Computed values

When a defect pair of a substitutional nitrogen impurity at the carbon site and a carbon-on-silicon antisite defect (N_C–C_Si) in 4H-silicon carbide (P6_3mc) (4H polytype, C(h) and Si(k) sites, q = 0, S = 1/2, symmetry ~Cs) is calculated with PBEsol on HSE06 geometries, the sum of C atomic spin populations is 0.69 electrons, the sum of N atomic spin populations is 0.02 electrons and the sum of Si atomic spin populations is 0.29 electrons.
We ran r2SCAN on HSE06 geometries on a defect pair of a substitutional silicon impurity at the zirconium site and a substitutional carbon impurity at the oxygen site (Si_Zr–C_O) in m-zirconia (charge state +1, total spin 1/2, O site with CN = 4 (avg. O–Zr 2.21 Å), point group ≈ C1) (remark: this charge is never the stable one) and found that its sum of C atomic spin populations is 0.72 electrons, its sum of O atomic spin populations is 0.22 electrons, its sum of Si atomic spin populations is 0.02 electrons and its sum of Zr atomic spin populations is 0.04 electrons.
When a defect pair of a substitutional lithium impurity at the gallium site and a substitutional carbon impurity at the oxygen site (Li_Ga–C_O) in beta-gallium oxide (C2/m) (charge state +1, S = 1/2, at the Ga site coordinated by 6 O (average distance 2.00 Å) and the O site coordinated by 4 Ga (average distance 2.01 Å), approximately Cs symmetry) is calculated with HSE (remark: this charge is never the stable one), the sum of C atomic spin populations is 0.60 electrons, the sum of Ga atomic spin populations is 0.09 electrons, the sum of Li atomic spin populations is 0.05 electrons and the sum of O atomic spin populations is 0.26 electrons.